Task: estimate the PET-MAD-S 1.6 (machine-learned potential) result for monoclinic In₂GaAl₃N₆ (space group Cm, No. 8) (+0.75% biaxial strain in the (001) plane).
Answer: energy relative to the unstrained structure 1.431 meV/atom and avg. in-plane stress (+ = tension) 2.465 GPa

Q: What does PET-OMAD-S (machine-learned potential) give for hexagonal HfNb₃N₄ (space group P-6m2, No. 187) (-2.25% biaxial strain in the (10-10) plane, other dimensions held)?
A: The energy relative to the unstrained structure is 23.31 meV/atom and the avg. in-plane stress (+ = tension) is -16.43 GPa.

Task: estimate the SCAN result for perovskite KTaO₃ (-3.6% biaxial strain in the (001) plane, other dimensions held).
Answer: energy relative to the unstrained structure 63.87 meV/atom and avg. in-plane stress (+ = tension) -25.29 GPa

Q: What does SevenNet-0 (machine-learned potential) give for orthorhombic CsSrBr₃ (space group Pnma, No. 62) (+2% biaxial strain in the (001) plane)?
A: The energy relative to the unstrained structure is 2.206 meV/atom and the avg. in-plane stress (+ = tension) is 0.412 GPa.

Task: estimate the GGA-PBE result for zeta phase FeZn₁₃ (-1% biaxial strain in the (001) plane) (remark: doubtful).
Answer: energy relative to the unstrained structure 1.714 meV/atom

Task: estimate the SevenNet-l3i5 (machine-learned potential) result for orthorhombic Ti₂CuAl (space group Pmmm, No. 47) (+3% shear strain between [001] and [100]).
Answer: energy relative to the unstrained structure 1.180 meV/atom and shear stress σ_s 0.832 GPa

Q: What does PBE+D3(BJ) give for trigonal Hf₂SSe₃ (space group P3m1, No. 156) (-0.5% biaxial strain in the (0001) plane)?
A: The energy relative to the unstrained structure is 0.551 meV/atom and the avg. in-plane stress (+ = tension) is -0.749 GPa.

Task: estimate the r²SCAN result for orthorhombic Ti₂Ta₂Ru₅Al (space group Amm2, No. 38) (-2% uniaxial strain along [001]).
Answer: energy relative to the unstrained structure 5.825 meV/atom and uniaxial stress (+ tensile, − compressive) -6.075 GPa